Computed values

| Formula | System | Method | Remark | Length of the breaking Ru-C bond in the transition state [Å] | abs(ν_imag) at the TS, rigid slab [cm⁻¹] | Bader charge on the adsorbate in the transition state (net) [e] | ZPE correction to E_a,fwd [eV] |
|---|---|---|---|---|---|---|---|
| reaction Ru(acac)(CO)2* → Ru(acac)(CO)* + CO* on Ru(10-15) | acac: acetylacetonate | rev-vdW-DF2 | the barrier may be too low, as DFT didn't follow the whole path | 2.62 | 58 | -1.39 | -0.05 |